{"compound": "ScRhPtIn", "system": "(100)-cut slab, about 11 Å thick, with Sn for the outermost In", "method": "DFT-PBEsol", "calculated band gap [eV]": 0.00}
{"compound": "CaAg₂S₂", "space_group": "P3̄m1, No. 164", "system": "(112̄0) face, 8.3 Å film", "method": "r²SCAN+SOC", "conduction band minimum below the vacuum level [eV]": 3.48}
{"compound": "MoGaO₃", "space_group": "C2/c, No. 15", "system": "(0 1 0) face, 9.1 Å film", "method": "r²SCAN+rVV10", "remark": "not the ground state", "maximum local spin moment [μB]": 1.846}
{"compound": "FeCo₂Ni", "space_group": "P4mm, No. 99", "system": "(1 1 0) face, 7.0 Å film", "method": "BEEF-vdW", "magnetic moment per atom [μ_B/atom]": 1.71}
{"compound": "Ca2IrRhGe4", "space_group": "Amm2", "system": "Zn substituting for Ge (next to 1 Ge, 2 Ir and 1 Rh), 1 in 16", "method": "DFT (r2SCAN)", "lattice parameter a [Å]": 6.835, "unit-cell edge length b [Å]": 4.144, "unit-cell parameter c [Å]": 10.62, "doped-site bond distance d_avg, averaged over the 4 nearest neighbours [Å]": 2.642, "relative change in mean atomic volume [%]": -0.977}
{"compound": "ZrSnS₄", "space_group": "Pmn2₁, No. 31", "system": "Sn-site Bi, 1 in 4", "method": "r²SCAN+rVV10", "substitution energy E_sub [eV]": 1.14}
{"compound": "ZrNiInSe3", "space_group": "Cmcm", "system": "neutral Zr vacancy, 36-atom cell, from the pure elements", "method": "DFT (r2SCAN)", "formation energy [eV]": 4.61}
{"compound": "delta-strontium metasilicate", "system": "Sr-site Na (site 3 of 3), 1 in 6", "method": "DFT (LDA)", "net spin magnetization integrated over the cell [μB]": 0.999, "maximum local spin moment [μB]": 0.152}
{"compound": "HfIn₂", "space_group": "P4/mmm, No. 123", "system": "neutral interstitial Hf, 24-atom cell, Hf-rich", "method": "DFT (r2SCAN)", "formation energy [eV]": 0.50}
{"compound": "HfZrN₂O", "space_group": "I4mm, No. 107", "system": "neutral vacancy on the O sublattice, 25-atom cell", "method": "hybrid DFT (HSE06)", "calculated maximum bandgap in the neighbourhood of the Fermi energy [eV]": 1.422, "calculated gap between the highest occupied and lowest unoccupied levels [eV]": 1.290}
{"compound": "Ti₂VCN₂", "space_group": "I4/mmm, No. 139", "system": "(1 1 0) face, 8.3 Å film", "method": "SevenNet-0 (machine-learned potential)", "γ_surf [J/m^2]": 1.15}
{"compound": "Zr2AgS4", "space_group": "I41/amd", "system": "neutral S vacancy, 28-atom cell", "method": "hybrid DFT (HSE06)", "DOS near EF (about ±0.4 eV) [states/eV per atom]": 0.351}
{"compound": "MgIr₂Sn₂", "space_group": "P3̄m1, No. 164", "system": "(112̄0) face, 8.9 Å film", "method": "DFT-PBEsol", "calculated band gap [eV]": 0.00}
{"compound": "TaCoGe", "space_group": "Pnma, No. 62", "method": "DFT-PBEsol", "volume [Å³ per atom]": 13.6}
{"compound": "Ca₃Ga₂Ge₂", "space_group": "Immm, No. 71", "system": "neutral interstitial Ga, 35-atom cell", "method": "hybrid DFT (HSE06)", "DOS near EF (about ±0.4 eV) [states/eV per atom]": 0.222}
{"compound": "TiPt3Te8", "space_group": "P-3m1", "system": "Rh substituting for Pt (site 1 of 2), 1 in 12", "method": "MS0", "DOS near EF (about ±0.4 eV) [states/eV per atom]": 0.471}